Simulation summary

Task: estimate the DFT (r2SCAN) result for rhombohedral Li<sub>6</sub>WO<sub>6</sub> (R-3, #148).
Answer: static dielectric constant 14.9